First-principles data

TbBiCl6 (Amm2), ion: Cl, by: vacancy, directions: 1
functional: r2SCAN+rVV10 (on a learned potential's structures, which DFT didn't relax again where its forces were small, with any size correction from that potential's own relaxations)
remark: here with no correction for the supercell's size
Cl vacancy migration barrier along the lowest-energy path: 0.518 eV